Simulation summary

According to r2SCAN+U, Pb2VO(AsO4)2 [P21/c] has an effective mass of electrons of 3.50 m0.